Compound	Symmetry	Theory	Result	measured
Hg2As3Cl	C2/c	r²SCAN+rVV10	E_form -0.28 eV atom⁻¹	-
Pb2MnNbO6	I2_12_12_1	r²SCAN+rVV10	site magnetic moment (max.) 2.46 μB; saturation magnetisation μ_0M_s 0.00 T; abs(P(EF)) 0.0 %; energy change from FM to the most stable non-FM ordering -6 meV per magnetic atom	-
Heusler Co2MnSb	Fm-3m	r²SCAN	magnetisation μ_0M computed with the r²SCAN functional 1.31 T	-
lithium tetrahydridoberyllate	P2_1/c	r²SCAN	volume 9.2 A^3/atom	-
LuMg2RuO6	R3	r²SCAN	site magnetic moment (max.) 1.59 μB; saturation magnetisation μ_0M_s 0.00 T; energy change from FM to the most stable non-FM ordering -15 meV per magnetic atom	-
Mg2Si	Pnma	LAK	density ρ 2.21 g cm⁻³; energy above the lowest-energy combination of other phases 110 meV per atom; total DOS at the Fermi energy 0.09 per eV per atom	Mg2Si (Fm-3m): density = 2 g/cm³ (300 K, X-ray)
Na2ZrS3	C2/m	r²SCAN+D3	total magnetic moment per atom 0.00 μB per atom	-
Y3BC3	P4/mmm	r²SCAN	density ρ 4.88 g cm⁻³; energy above the lowest-energy combination of other phases 10 meV per atom; crystal binding energy relative to isolated atoms 6.49 eV atom⁻¹; total DOS at the Fermi energy 0.156 per eV per atom	-
Tl4HgTe3	Ibam	r²SCAN with spin-orbit coupling	VBM spin splitting (r2SCAN) 0.000 meV; valence-band-edge Rashba constant calculated with r²SCAN 0.00 eV Å; spin splitting at the bottom of the conduction band with the r2SCAN meta-GGA 0.000 meV; Rashba parameter at the conduction band minimum (r2SCAN) 0.00 eV Å; valence-band-edge valley splitting calculated with r²SCAN 0.000 meV	-
KBi2CuS4	Cmc21	HSE	calculated band gap Eg 1.42 eV	-
CoAlB	P4/nmm	r²SCAN	E_form -0.20 eV atom⁻¹	-
thallous chloroplatinate	Fm-3m	r²SCAN+rVV10	E_form -1.04 eV atom⁻¹	-
Ta3Ga2	P4/mbm	r²SCAN	E_form -0.36 eV atom⁻¹	-
cobalt metastannate	R-3	GGA-PBE	E_form -1.15 eV atom⁻¹	-
Mg2PtO4	Pbam	r²SCAN	volume 10.2 A^3/atom	-
Hg4AsSeI	R3m	HSE	calculated band gap Eg 1.80 eV	-